Calculated properties

We ran DFT-LDA on a sheet of InSbSe3 and found that its ionization potential is 5.48 eV.

We ran DFT (PBEsol) on the GaSb (001) surface in No. 136 (8.7 Å slab) and found that its ionization potential is 4.85 eV. When GaSb (F-43m) is measured, the ionisation energy is 4.91 eV.